Simulation summary

1. La5Ru19Sb12 (P-62m, no. 189): DFT-r2SCAN volume 19.4 Å³ per atom